Simulation summary

| compound | system | theory | remark | minimum formation energy among the sites for charge +2 [eV] | minimum formation energy among the sites for charge 0 [eV] |
|---|---|---|---|---|---|
| O-vacancy defect in a-In-Ga-Zn-O of metal composition In:Ga:Zn = 1:1:2 (atomic) | simulation cell of 162 atoms, sample ID 5, Fermi level at the conduction band bottom, energies vs. ½O2 | HSE06 | a learned potential made the glass; not checked against measurements | 2.83 | 2.48 |
| O-vacancy defect in a-In-Ga-Zn-O of metal composition In:Ga:Zn = 1:2:1 (atomic) | simulation cell of 171 atoms, sample ID 7, Fermi level at the conduction band bottom, energies vs. ½O2 | DD-PBE0 | a learned potential made the glass; not checked against measurements | 3.08 | 2.51 |